First-principles data

[HSE06 on r2SCAN+rVV10 geometries] polar o-HfO2 with 6.25% of the cations replaced by Y, placed by filling adjacent cation planes normal to its b axis in turn, and 1.56% of the O sites vacant for compensation, homogeneous switching via polar/spacer layer exchange, stress-free Hf30Y2O63 cell (remark: another path to the same state is lower): computed VBM–CBM gap (at the transition state) = 5.04 eV
[r2SCAN] tetragonal (P42/nmc) ZrO2, clamped to the polar phase's (011) plane at +2% biaxial strain, in its own lowest orientation (remark: not checked against measurements): computed VBM–CBM gap = 4.61 eV
[HSE06 on r2SCAN+rVV10 geometries] polar orthorhombic ZrO2 (space group 29) with a cation-site Te fraction of 12.5%, σ = 0, single SQS configuration, Zr28Te4O64 (remark: not checked against measurements): computed VBM–CBM gap (counting any defect levels) = 4.18 eV
[HSE06 on r2SCAN+rVV10 geometries] wurtzite AlN with B on 16.7% of the cation sites, (0001) film at +2% biaxial strain, one quasi-random Al40B8N48 cell (remark: this method missed its lab check): computed VBM–CBM gap (counting any defect levels) = 5.41 eV
[HSE06 on r2SCAN+rVV10 geometries] rocksalt MgO, stress-free, space group Fm-3m (remark: not checked against measurements): computed VBM–CBM gap = 6.66 eV
[HSE06 on r2SCAN+rVV10 geometries] rock salt ZnO with uncompensated vacancies on 2.08% of the O sites, Zn48O47 periodic cell, no epitaxial constraint, relaxed lattice (remark: this method missed its lab check): computed VBM–CBM gap (counting any defect levels) = 1.63 eV
[HSE06 on r2SCAN+rVV10 geometries] aluminum-doped o-HfO2 (Pbcn), dopant content 6.25% of cation sites, compensating oxygen-vacancy content 1.56% of oxygen sites, coherent with the (111) plane of the polar phase at +2% biaxial strain, in its own most stable orientation, one SQS supercell (Hf30Al2O63) (remark: not checked against measurements): computed VBM–CBM gap (counting any defect levels) = 5.69 eV
[HSE06 on r2SCAN+rVV10 geometries] tetragonal (P42/nmc) HfO2 with Si on 3.12% of the cation sites and uncompensated vacancies on 1.56% of the O sites, stress-free, one quasi-random Hf31SiO63 cell (remark: not checked against measurements): computed VBM–CBM gap (counting any defect levels) = 2.49 eV